First-principles data

Calculations on antiferroelectric sodium cyanide with DFT-HSE06 yield a V/N of 16 Å3/atom.
Calculations on Sc on the Mg site (ScMg) (site 2 of 2) in rhombohedral MgBiO₃ in R3 (1/8 substitution) with DFT-HSE06 yield a substitutional energy of -2.3 eV.
Calculations on a (112̄0)-oriented surface of rhombohedral Pt₃Ni₄ in R3̄m (4.0-Å-thick slab) with DFT-r2SCAN yield an average nearest-neighbor distance ⟨d_NN⟩ of 2.443 Å, a distance between the top and bottom atomic planes of the slab of 2.640 Å and a closest atom–atom distance of 2.246 Å.
With PBEsol+DMFT, we obtain for a (110)-oriented slab of FeIr₄Zn (roughly 8 angstroms thick) (remark: not the ground state) a max. long-lived d moment (PM state) of 2.192 Bohr magnetons and a maximum short-time (τ = 0) d-shell moment of 2.598 Bohr magnetons.
Calculations on monoclinic SrNi₂In₂ in C2/m with DFT-PBEsol (remark: without LO-TO splitting) yield a highest Γ-point phonon frequency of 231 cm⁻¹.
Calculations on orthorhombic Ba₃Mg₄Au₄ in Immm with DFT-r2SCAN yield a V/N of 27 Å3/atom.
Calculations on 6R-tantalum diselenide in R3m with optB88-vdW yield a near-Fermi-level density of states (DOS, window half-width ≈ 0.4 eV) of 0.561 states/eV per atom.
With PET-OMAD-S (machine-learned potential), we obtain for orthorhombic ordered Zn₀.₅Cd₀.₂₅Hg₀.₂₅As₂ in C222 a max. Γ phonon freq. (computed cell) of 251.0 cm⁻¹ and a ΔE_mix vs. F222 ZnCdAs₄ and F222 ZnHgAs₄ of 0.313 meV atom⁻¹.
Calculations on tetragonal ordered KTa₀.₅Nb₀.₅O₃ in I4mm with DFT-r2SCAN yield a V/N of 13 Å3/atom.
Calculations on tetragonal Zr₂Pt₂AlBi in I4̄2d with HISS+SOC yield a calculated E_g^dir of 1.188 eV and a harmonic mean of the directional hole effective masses of 0.509 m₀.
Calculations on rhombohedral Ti₂ZrS₃Se₃ in R3 with HSE06+D3 yield a V/N of 22 Å3/atom.
Calculations on a neutral As antisite on the In site (AsIn) in rhombohedral ordered In₀.₂₅Ga₀.₇₅P₀.₇₅As₀.₂₅ in R3m (32-atom host supercell, chemical potentials taken from the elemental phases) with DFT (LDA) (remark: doubtful: it includes the strain energy of another functional's geometry) yield an E_form of 1.4 eV.
Calculations on the (110) surface of SrSbS2I in P21/m (12.6 Å film) with HISS (remark: doubtful: the cells may differ in a second way, such as a distortion that only some of them made, so their differences needn't come from the stated change) yield a calculated E_g^dir of 3.128 eV.
Calculations on the (110) surface of CoPt in P4/nmm (7.6 Å film) with DFT-PBEsol yield a near-Fermi-level density of states (DOS, window half-width ≈ 0.2 eV) of 1.138 states/eV per atom, a spin polarization P close to the Fermi level of -45.43 % and a largest single-site spin moment (m_max) of 1.950 Bohr magnetons.
Calculations on a 2D sheet of tetragonal CaFAt in P4/nmm (3-layer) with DFT (LDA) yield an electron affinity of 3.2 eV.
Calculations on rhombohedral CsRb₂Ag₃BiSb in R3m with DFT-r2SCAN yield a polycrystalline shear wave velocity of 1.277 km/s and a θ_D from the mean sound velocity of 129.0 K.